Computed values

* Al$_{2}$CuRh$_{2}$FeTi$_{2}$ [P-4m2], neutral Ti-on-Fe antisite defect, 32 atoms/cell: DFT (PBEsol) D(E) averaged from about 0.4 eV below to about 0.4 eV above E$_{F}$ 0.518 states/eV per atom, spin polarization P close to the Fermi level 3.14 %, total magnetic moment per cell 1.144 Bohr magnetons, largest on-site spin moment 0.593 Bohr magnetons